Simulation summary

Crystal & Symmetry & Functional & Result \\
\hline
Zn$_2$NiAg & P4/mmm & PET-OMat-S (machine-learned potential) & elastic constant C44 63.57 GPa; Poisson's ratio (Hill average) 0.356; longitudinal speed of sound in a polycrystal 4.312 km/s; transverse speed of sound in a polycrystal 2.038 km/s; elastic Debye temperature 283.2 K \\
Ga$_2$AlPBi$_2$ & I$\bar{4}$m2 & PET-MAD-S 1.6 (machine-learned potential) & elastic constant C44 38.59 GPa; Poisson's ratio (Hill average) 0.258; longitudinal speed of sound in a polycrystal 3.831 km/s; transverse speed of sound in a polycrystal 2.188 km/s; elastic Debye temperature 238.8 K \\
Hg$_7$S$_5$Te$_2$ & R3m & PBEsol & elastic constant C44 11.31 GPa; Poisson's ratio (Hill average) 0.379; longitudinal speed of sound in a polycrystal 3.019 km/s; transverse speed of sound in a polycrystal 1.333 km/s; elastic Debye temperature 147.8 K \\
ordered Cd$_{0.4}$Zn$_{0.6}$Te & R3m & Stillinger-Weber (force field) & elastic constant C44 16.95 GPa; Poisson's ratio (Hill average) 0.317; longitudinal speed of sound in a polycrystal 3.651 km/s; transverse speed of sound in a polycrystal 1.891 km/s; elastic Debye temperature 201.8 K \\
W4Rh & R-3m & MACE-MPA-0 (machine-learned potential) & elastic constant C44 83.04 GPa; Poisson's ratio (Hill average) 0.345; longitudinal speed of sound in a polycrystal 4.604 km/s; transverse speed of sound in a polycrystal 2.239 km/s; elastic Debye temperature 300.4 K \\
BiYMn$_2$O$_6$ & R3 & PBEsol & elastic constant C44 57.29 GPa; largest spin moment on one atom 3.515 μB; Poisson's ratio (Hill average) 0.338; longitudinal speed of sound in a polycrystal 5.432 km/s; transverse speed of sound in a polycrystal 2.687 km/s; elastic Debye temperature 397.2 K \\
TiCs$_2$Br$_5$I & I4mm & PET-MAD-S 1.6 (machine-learned potential) & elastic constant C44 7.87 GPa; Poisson's ratio (Hill average) 0.300; longitudinal speed of sound in a polycrystal 2.070 km/s; transverse speed of sound in a polycrystal 1.106 km/s; elastic Debye temperature 111.0 K \\
In$_5$PtCa & P4/mmm & PET-OMat-S (machine-learned potential) & elastic constant C44 22.62 GPa; Poisson's ratio (Hill average) 0.311; longitudinal speed of sound in a polycrystal 3.325 km/s; transverse speed of sound in a polycrystal 1.741 km/s; elastic Debye temperature 199.7 K \\
ZnRbP & P6$_3$/mmc & PET-OMat-S+D3(BJ) (machine-learned potential) & elastic constant C44 14.65 GPa; Poisson's ratio (Hill average) 0.236; longitudinal speed of sound in a polycrystal 4.248 km/s; transverse speed of sound in a polycrystal 2.497 km/s; elastic Debye temperature 278.9 K \\
InTaHf$_2$C & P4/mmm & PBEsol & elastic constant C44 57.41 GPa; Poisson's ratio (Hill average) 0.318; longitudinal speed of sound in a polycrystal 4.529 km/s; transverse speed of sound in a polycrystal 2.338 km/s; elastic Debye temperature 301.7 K \\
ordered Hf$_{0.5}$Zr$_{0.5}$C & P4/mmm & PET-OMAD-S (machine-learned potential) & elastic constant C44 115.0 GPa; Poisson's ratio (Hill average) 0.231; longitudinal speed of sound in a polycrystal 6.563 km/s; transverse speed of sound in a polycrystal 3.883 km/s; elastic Debye temperature 552.0 K \\
SnOsBe & I4mm & PET-OMat-S (machine-learned potential) & elastic constant C44 93.72 GPa; Poisson's ratio (Hill average) 0.234; longitudinal speed of sound in a polycrystal 4.720 km/s; transverse speed of sound in a polycrystal 2.783 km/s; elastic Debye temperature 374.4 K \\